We ran r²SCAN on Y in solid solution in AlRu [Pm-3m, #221] (chemical-potential range limited by precipitation of the pure elements or by vacancies forming spontaneously, without other compounds as competing phases) (remark: this method missed its lab check; this route is in doubt) and found that its Q (V_Ru mechanism, equilibrium, Ru-rich, from the most stable site) is 4.61 eV, its activation energy for Al-vacancy-mediated diffusion at equilibrium under Ru-rich conditions, referenced to the most stable site is 5.45 eV, its activation energy for Ru-vacancy-mediated diffusion at equilibrium under Al-rich conditions, referenced to the most stable site is 2.28 eV and its Q (V_Al mechanism, equilibrium, Al-rich, from the most stable site) is 8.81 eV.
When Y in solid solution in RuSi [Pm-3m, #221] (chemical-potential range limited by precipitation of the pure elements or by vacancies forming spontaneously, without other compounds as competing phases) is calculated with RPBE on r2SCAN geometries (remark: the same calculation in r2SCAN missed its lab check; may not be converged with the cell's size; this route is in doubt), the Q (V_Ru mechanism, equilibrium, Ru-rich, from the most stable site) is 5.72 eV and the activation energy for Ru-vacancy-mediated diffusion at equilibrium under Si-rich conditions, referenced to the most stable site is 4.31 eV.
We ran RPBE on r2SCAN geometries on dissolved Ta in Ru2Al3 [I4/mmm] (rich limits set by the pure elements or spontaneous vacancies, ignoring other compounds) (remark: the same calculation in r2SCAN missed its lab check; this route is in doubt) and found that its Q (V_Ru mechanism, equilibrium, Ru-rich, from the most stable site) is 8.19 eV, its activation energy for Al-vacancy-mediated diffusion at equilibrium under Ru-rich conditions, referenced to the most stable site is 3.05 eV, its activation energy for Ru-vacancy-mediated diffusion at equilibrium under Al-rich conditions, referenced to the most stable site is 3.70 eV and its Q (V_Al mechanism, equilibrium, Al-rich, from the most stable site) is 4.18 eV.